First-principles data

| Compound | System | Theory | Remark | Initial-state Ga 1s core-level binding energy shift relative to the Ga average in the defect-free film [eV] | Ga 1s BE shift (initial state only, same atom, defective minus pristine) [eV] |
|---|---|---|---|---|---|
| amorphous phase of InGaZnO₄ (3 K/ps quench) | Ga atom (bonded to 4 O; 3.89 Å from the defect) at interstitial H (charge -1; as H on metal; nearest metals Zn at 1.5 Å, Ga at 2.5 Å, Ga at 2.7 Å, In at 2.9 Å and Ga at 3.0 Å) | DFT-r2SCAN | not checked against measurements; a learned potential made the glass; usually not the lowest form at this charge; includes a lasting rearrangement of the glass; without the cell's charged background, about 0.2 eV higher per unit of positive charge; with the core hole its sign may differ | 0.17 | 0.12 |